DFT results

orthorhombic WTiO$_{4}$ [Imm2] was studied in r2SCAN (remark: without LO-TO splitting), where its top zone-centre optical mode equals 834 cm^-1. tetragonal HgPbS$_{2}$ [P-4m2] was studied in r2SCAN (remark: without LO-TO splitting), where its top zone-centre optical mode equals 251 cm^-1. Within SevenNet-0 (machine-learned potential), orthorhombic CaPtGe [Imm2] (remark: without LO-TO splitting) is found to have a top zone-centre optical mode of 194 cm^-1. tetragonal LaMg$_{2}$Cu$_{2}$ [I4/mmm] was studied in optB88-vdW (remark: without LO-TO splitting), where its top zone-centre optical mode equals 320 cm^-1. orthorhombic NbCuNi$_{6}$ [Cmmm] was studied in PET-OMat-S (machine-learned potential) (remark: without LO-TO splitting), where its top zone-centre optical mode equals 269 cm^-1. orthorhombic Ag$_{2}$CdTiS$_{2}$Se$_{2}$ [Fmm2] was studied in PBEsol (remark: without LO-TO splitting), where its top zone-centre optical mode equals 396 cm^-1. Within PET-OMat-S (machine-learned potential), tetragonal V$_{4}$N$_{3}$ [I4/mmm] (remark: without LO-TO splitting) is found to have a top zone-centre optical mode of 652 cm^-1. tetragonal MoPtAl$_{2}$ [P4/mmm] was studied in PBEsol (remark: without LO-TO splitting), where its top zone-centre optical mode equals 364 cm^-1. MgZr2Rh [P4mm] (+1.5% uniaxial strain along [110]) was studied in PBEsol (remark: without LO-TO splitting), where its top zone-centre optical mode equals 284 cm^-1. Within HSE06, tetragonal VCuN [P4/nmm] (at 12 GPa) (remark: without LO-TO splitting) is found to have a top zone-centre optical mode of 606 cm^-1. orthorhombic ordered In$_{0.25}$Ga$_{0.75}$As$_{0.5}$Sb$_{0.5}$ [Amm2] was studied in r2SCAN (remark: without LO-TO splitting), where its top zone-centre optical mode equals 232 cm^-1. trigonal MgLaNi$_{2}$Sb$_{2}$ [P-3m1] was studied in r2SCAN (remark: without LO-TO splitting), where its top zone-centre optical mode equals 251 cm^-1. trigonal CsZnBiF$_{6}$ [P312] (biaxially strained by -1% in the (10-10) plane) was studied in PBEsol (remark: without LO-TO splitting), where its top zone-centre optical mode equals 428 cm^-1. hexagonal Ti$_{2}$PtLiIn$_{2}$ [P-6m2] was studied in HSE06 (remark: without LO-TO splitting), where its top zone-centre optical mode equals 413 cm^-1. Within MACE-MPA-0+D3(BJ) (machine-learned potential), BeZn5S4Se2 [P3m1] (remark: without LO-TO splitting) is found to have a top zone-centre optical mode of 555 cm^-1. Within PET-MAD-S 1.6 (machine-learned potential), KAg2SbCl6 [R-3] (remark: without LO-TO splitting) is found to have a top zone-centre optical mode of 243 cm^-1. Within r2SCAN, La2NiGa [Amm2] (remark: without LO-TO splitting) is found to have a top zone-centre optical mode of 222 cm^-1. Within PBEsol, trigonal HfNb$_{3}$CN$_{3}$ [P3m1] (remark: without LO-TO splitting) is found to have a top zone-centre optical mode of 702 cm^-1. monoclinic Cs$_{2}$CaCd$_{2}$Te$_{4}$ [C2/m] was studied in r2SCAN (remark: without LO-TO splitting), where its top zone-centre optical mode equals 188 cm^-1. Within PBEsol, cubic ordered Mg$_{0.75}$Hg$_{0.25}$S [P-43m] (biaxially strained by +2% in the (110) plane) (remark: without LO-TO splitting) is found to have a top zone-centre optical mode of 333 cm^-1. tetragonal Na$_{2}$SrMgBi$_{2}$ [P-4m2] was studied in PBE0 (remark: without LO-TO splitting), where its top zone-centre optical mode equals 187 cm^-1. Within HSE06, hexagonal YGe$_{2}$ [P6/mmm] (fixed YSi$_{2}$ cell) (remark: without LO-TO splitting) is found to have a top zone-centre optical mode of 294 cm^-1. tetragonal IrPtSn$_{4}$ [P4/mmm] (+1.6% (001) biaxial strain, out-of-plane dimension fixed) was studied in SG4 (remark: without LO-TO splitting), where its top zone-centre optical mode equals 185 cm^-1. Within HSE06, orthorhombic MgSnO$_{3}$ [Cmcm] (remark: without LO-TO splitting) is found to have a top zone-centre optical mode of 692 cm^-1.